Calculated properties

crystal & case & functional & remark & quadrupole coupling C_Q of ¹⁷O [MHz] & field-gradient asymmetry η \\
\hline
InGaZnO4 in the amorphous state & O atom (bonded to 1 In, 1 Ga and 2 Zn; 2.94 Å from the defect) at interstitial H (charge -1; as H on metal; nearest metals In at 2.1 Å, In at 2.1 Å, Zn at 2.7 Å, Ga at 2.7 Å and In at 2.7 Å) & r2SCAN meta-GGA & such values missed their lab check; a learned potential made the glass; usually not the lowest form at this charge; the sign means little, as η is near 1 & 1.46 & 0.95 \\